Computed values

BaHfSeS2 (Pnma) by HSE -> calculated electronic band gap 1.48 eV
ZrCo3 (Cmcm) by r²SCAN -> density ρ 8.14 g/cm³, energy relative to competing phases 117 meV per atom, E_coh per atom 5.06 eV/atom, total density of states (TDOS) at E_F 0.81 per eV per atom
CsMgScSe3 (Cmcm) by HSE -> calculated direct band gap 2.96 eV, bandgap calculated with spin–orbit coupling (SOC) 2.66 eV
Mg12C15H16Br24 (P3) by r²SCAN -> enthalpy of formation -0.97 eV/atom
Zn20Si20AsN39 (P1), point defect V_{Zn} (q = 0) by r²SCAN -> change in net magnetic moment per vacancy 0.00 μ_B
Hg5Cd12SnSe6S12 (Cm) by r²SCAN+rVV10 -> G-modulus 13 GPa, Young modulus 35 GPa
YZrAs2 (Fd-3m) by r²SCAN -> enthalpy of formation -1.55 eV/atom
Ca4ZrN4 (I4/m) by r²SCANh -> density ρ 3.26 g/cm³, energy relative to competing phases 282 meV per atom
Ba26MgO27 (R3m) by r²SCAN0 -> net spin moment 0.00 μB/atom
Tl4SeCl2 (I-42d) by r²SCAN+rVV10 -> enthalpy of formation -0.85 eV/atom
V7S13 (P1) by r²SCAN -> enthalpy of formation -1.08 eV/atom
SrSiO2(OH)2 (Cc) by derived from a search for surface states (r²SCAN) -> semilocal E_g(surface)/E_g(bulk) 88 %